Computed values

- Si-site Sb at the junction of amorphous Ti₀.₆₂Si₀.₃₈ with Si (sample no. 2, layer 2, site no. 4, local environment: 1 Ti, 4 Si): r2SCAN volume added by the dopant 9.46 Å³, energy left once the dopant is taken out 0.00077 eV, volume change left once the dopant is taken out, in size 0.19 Å³
- oxygen on a +5.5% strained copper (111) surface with a layer of palladium just beneath the top atomic layer: PET-MAD (a learned potential) O adsorption energy at 1/4 ML -2.90 eV, O adsorption energy from 1/4 to 1/2 ML -1.85 eV, O adsorption energy from 1/2 to 1 ML -0.194 eV, upright O vibration at 1/4 ML 411 cm⁻¹
- amorphous Ti₀.₃₃(Si,Ge)0.67 contact to Si₀.₅Ge₀.₅ with In substituting for Si in the film (site 1 of sample 4, neighbours: 3 Ti, 3 Ge): PET-MAD (a learned potential, unrelaxed) segregation energy from the bulk -0.0969 eV
- monolayer Al/Re(0001) surface with adsorbed oxygen: PET-MAD (a learned potential) O adsorption energy at 1/4 ML -5.48 eV, O adsorption energy from 1/4 to 1/2 ML -5.17 eV, O adsorption energy from 1/2 to 1 ML -6.14 eV, upright O vibration at 1/4 ML 386 cm⁻¹